Compound, Space group, Case, Functional, Median free path (heat carriers) [nm], Median speed (heat carriers) [km/s], Median lifetime (heat carriers) [ps]
monoclinic strontium tetrafluoroberyllate, #14, at 300 K, r²SCAN, 4.3, 2.2, 1.8
orthorhombic Zn2GaTaN4, #31, at 600 K, r²SCAN, 110, 2.9, 31
orthorhombic diniobium pentoxide, #19, at 300 K, r²SCAN, 21, 2.5, 8.3
Gd2ZrO5, Cmcm, at 600 K, r²SCAN, 26, 2.9, 7.6
orthorhombic Ca2MgP2, #36, at 300 K, r²SCAN, 31, 3.4, 7.6
orthorhombic Cu2CdSiTe2Se2, #42, at 300 K, r²SCAN+rVV10, 99, 1.9, 43
CsCl-type ruthenium monosilicide, -, at 600 K, r²SCAN, 7.3, 3.7, 2.3
half-Heusler HfIrSb, -, at 300 K, r²SCAN, 54, 2.2, 24
orthorhombic Al5P3S3, #25, at 600 K, r²SCAN, 60, 3.4, 16
monoclinic MnV2Se2S2, #12, at 600 K, r²SCAN, 9.6, 2.8, 3.4
half-Heusler HfPdSn, F-43m, at 600 K, r²SCAN, 28, 2.3, 8.8
triclinic FeGe(BO3)2, #2, at 600 K, r²SCAN+U, 17, 4.3, 3.7
tetragonal Nb3Si, -, at 600 K, r²SCAN, 30, 3.0, 10
NaLi2Ba3H9, P-3m1, at 300 K, r²SCAN, 40, 2.4, 16
sodalite-type Cd4Al6O12Te, -, at 600 K, r²SCAN, 65, 2.3, 20
MgMnMo2N4, P2/c, at 300 K, r²SCAN, 31, 4.1, 7.2